Calculated properties

## NaZnP [P6_3/mmc]
DFT (r2SCAN) results
volume: 19.9 Å³/atom